Simulation summary

## Ba₂BiSb in Amm2
r2SCAN+rVV10 results
reflectivity at 450 nm: 43 %
reflectivity at 550 nm: 40 %
reflectivity at 633 nm: 39 %
reflectivity at 650 nm: 38 %

## AlRhO₂ in P6₃/mmc
r2SCAN results
reflectivity at 450 nm: 46 %
reflectivity at 550 nm: 51 %
reflectivity at 633 nm: 61 %
reflectivity at 650 nm: 62 %

## Sr2La4As3O2 in I4/mmm
r2SCAN+rVV10 results
reflectivity at 450 nm: 33 %
reflectivity at 550 nm: 25 %
reflectivity at 633 nm: 24 %
reflectivity at 650 nm: 24 %

## ScPd2Ga in P63/mmc
r2SCAN results
reflectivity at 450 nm: 47 %
reflectivity at 550 nm: 35 %
reflectivity at 633 nm: 45 %
reflectivity at 650 nm: 49 %

## LaMg₄Cu in Pmma
r2SCAN results
reflectivity at 450 nm: 66 %
reflectivity at 550 nm: 69 %
reflectivity at 633 nm: 69 %
reflectivity at 650 nm: 69 %

## Y₆P₅S in C2/m
r2SCAN results
reflectivity at 450 nm: 33 %
reflectivity at 550 nm: 33 %
reflectivity at 633 nm: 33 %
reflectivity at 650 nm: 33 %

## ZrZnAl in P6̄m2
r2SCAN results
reflectivity at 450 nm: 42 %
reflectivity at 550 nm: 47 %
reflectivity at 633 nm: 50 %
reflectivity at 650 nm: 51 %

## Hf₂NbGe₆ in C222
r2SCAN results
reflectivity at 450 nm: 59 %
reflectivity at 550 nm: 56 %
reflectivity at 633 nm: 58 %
reflectivity at 650 nm: 58 %

## Sc8GeTe4Se3 in R-3m
r2SCAN results
reflectivity at 450 nm: 26 %
reflectivity at 550 nm: 32 %
reflectivity at 633 nm: 32 %
reflectivity at 650 nm: 32 %

## Ir3Pt in P4/mmm
r2SCAN results
reflectivity at 450 nm: 75 %
reflectivity at 550 nm: 76 %
reflectivity at 633 nm: 77 %
reflectivity at 650 nm: 78 %

## Ba₂LaAu in P4mm
r2SCAN results
reflectivity at 450 nm: 45 %
reflectivity at 550 nm: 56 %
reflectivity at 633 nm: 55 %
reflectivity at 650 nm: 55 %

## TiTa₂AlC₂ in P6₃/mmc
r2SCAN results
reflectivity at 450 nm: 46 %
reflectivity at 550 nm: 51 %
reflectivity at 633 nm: 52 %
reflectivity at 650 nm: 53 %

## Zr₃CN₂ in P3̄m1
r2SCAN results
reflectivity at 450 nm: 15 %
reflectivity at 550 nm: 43 %
reflectivity at 633 nm: 78 %
reflectivity at 650 nm: 81 %

## La₆As₂TeSe₃ in C2/m
r2SCAN+rVV10 results
reflectivity at 450 nm: 24 %
reflectivity at 550 nm: 20 %
reflectivity at 633 nm: 11 %
reflectivity at 650 nm: 10 %

## Er3Pt4 in R-3
r2SCAN results
reflectivity at 450 nm: 49 %
reflectivity at 550 nm: 56 %
reflectivity at 633 nm: 55 %
reflectivity at 650 nm: 56 %

## Er₂Ni₁₂As₇ in P6̄
r2SCAN results
reflectivity at 450 nm: 41 %
reflectivity at 550 nm: 47 %
reflectivity at 633 nm: 50 %
reflectivity at 650 nm: 50 %

## Sr3Pd2Ga9 in Immm
r2SCAN results
reflectivity at 450 nm: 56 %
reflectivity at 550 nm: 58 %
reflectivity at 633 nm: 61 %
reflectivity at 650 nm: 62 %

## Ta₄GaGe in P4/mcc
r2SCAN results
reflectivity at 450 nm: 51 %
reflectivity at 550 nm: 51 %
reflectivity at 633 nm: 51 %
reflectivity at 650 nm: 51 %

## NiPdPt₄ in P4/mmm
r2SCAN results
reflectivity at 450 nm: 67 %
reflectivity at 550 nm: 71 %
reflectivity at 633 nm: 75 %
reflectivity at 650 nm: 75 %

## BaPdPtGa5 in Imm2
r2SCAN results
reflectivity at 450 nm: 57 %
reflectivity at 550 nm: 65 %
reflectivity at 633 nm: 66 %
reflectivity at 650 nm: 67 %

## NaSbPo2 in C2/c
r2SCAN+rVV10 results
reflectivity at 450 nm: 55 %
reflectivity at 550 nm: 56 %
reflectivity at 633 nm: 55 %
reflectivity at 650 nm: 55 %

## HfPd2Zn3 in P6/mmm
r2SCAN results
reflectivity at 450 nm: 50 %
reflectivity at 550 nm: 50 %
reflectivity at 633 nm: 55 %
reflectivity at 650 nm: 56 %

## NbMnCoPt in Pmmm
r2SCAN results
reflectivity at 450 nm: 61 %
reflectivity at 550 nm: 62 %
reflectivity at 633 nm: 61 %
reflectivity at 650 nm: 60 %

## InSn2Bi in Fm-3m
r2SCAN+rVV10 results
reflectivity at 450 nm: 86 %
reflectivity at 550 nm: 79 %
reflectivity at 633 nm: 78 %
reflectivity at 650 nm: 78 %